First-principles data

crystal & space group & system & method & result \\
\hline
quaternary Heusler MnRhCoSn(110) slab & - & 8.6 Å slab & DFT (LDA) & average DOS within approximately ±0.2 eV of the Fermi level 0.729 states/eV per atom; spin polarisation of the electronic states near the Fermi level 14.35 %; max. atomic spin moment m$_s$ 3.821 Bohr magnetons \\
Co$_8$Al$_3$B & P422 & - & DFT (r2SCAN) & calculated E$_g$ 0.00 eV \\